1. CsAlTiO4 in No. 33: DFT-r2SCAN theoretical electronic band gap 5.19 eV